Computed values

Q: What does GGA-PBEsol give for Y5Sb3 (space group P6_3/mcm, No. 193)?
A: The near-Fermi-level density of states (DOS, window half-width ≈ 0.4 eV) is 0.763 states/eV per atom.

Q: What does GGA-PBE give for ZrNbGe2 (space group Immm, No. 71)?
A: The atomic volume is 18.1 Å^3/atom.

Task: estimate the PET-OMat-S+D3(BJ) (machine-learned potential) result for MgZnSe2 (space group P63mc) (+3.6% biaxial strain in the (0001) plane).
Answer: atomic volume 25.3 Å^3/atom

Q: What does r²SCAN give for HfZrGe2O8 (space group I-4) (-3% biaxial strain in the (001) plane) (remark: doubtful)?
A: The average electron effective mass is 1.10 mₑ.

Task: estimate the HSE result for a two-dimensional (2D) nanosheet of Sb4Se3Te3 (remark: doubtful).
Answer: VBM depth below vacuum 5.26 eV

Task: estimate the revPBE result for GaAlO3 (space group R32, No. 155) (same cell size and shape as InAlO3).
Answer: average electron effective mass 0.26 mₑ

Task: estimate the GGA-PBEsol result for CdHgSe2 (space group R3m, No. 160) (ε_biax = -3% in the (0001) plane).
Answer: atomic volume 27.6 Å^3/atom

Q: What does rSCAN give for Ti2VSe3Te3 (space group P3m1, No. 156)?
A: The near-Fermi-level density of states (DOS, window half-width ≈ 0.2 eV) is 0.474 states/eV per atom, the spin polarisation of the electronic states near the Fermi level is 36.12 % and the maximum spin magnetic moment on a single atom is 1.416 μ_B.

Task: estimate the SevenNet-0 (machine-learned potential) result for BaCuOF (space group P4/nmm) (remark: without LO-TO splitting).
Answer: highest phonon wavenumber at q = 0 (without LO–TO splitting) 321 cm-1

Task: estimate the revPBE result for Li2PbO2 (space group C2/c, No. 15) (remark: doubtful: it includes the strain energy of another functional's geometry).
Answer: ΔEf -1.36 eV atom⁻¹

Task: estimate the DFT-LDA result for a two-dimensional (2D) nanosheet of CdSeMoO6.
Answer: VBM depth below vacuum 8.59 eV

Task: estimate the r²SCAN result for Al3PAs2 (space group Imm2, No. 44).
Answer: bulk modulus B0 81 GPa